## bare W(110) versus amorphous Si<sub>3</sub>N<sub>4</sub> with surface densities of 4.3 nm⁻² NH<sub>2</sub> and 4.3 nm⁻² NH, initial uptake of MoF6 after the inhibitor acetic acid (100 Pa; a layer with a one-molecule gap in each cell wherever it stays), P<sub>prec</sub> = 10 Pa
transition-state theory on r2SCAN+rVV10 (no better than guessing on published processes) results
remark: this method missed its lab check on sticking probabilities; first steps on ideal surfaces, not a film's selectivity; one patch of a glass that a learned potential made; the limits are for a further step that takes 1 s or no time; the slab has a lower form; this approach missed its lab check on selectivity; uptake on W(110) is rough
lower limit of log_10[R<sub>uptake</sub>(W(110))/R<sub>uptake</sub>(Si<sub>3</sub>N<sub>4</sub>)] at 250 °C: 1.8
lower limit of log_10[R<sub>uptake</sub>(W(110))/R<sub>uptake</sub>(Si<sub>3</sub>N<sub>4</sub>)] at 400 °C: 2.0
upper bound on log10 of the uptake-rate ratio, W(110) to Si<sub>3</sub>N<sub>4</sub>, at 250 °C: 5.6
upper bound on log10 of the uptake-rate ratio, W(110) to Si<sub>3</sub>N<sub>4</sub>, at 400 °C: 6.3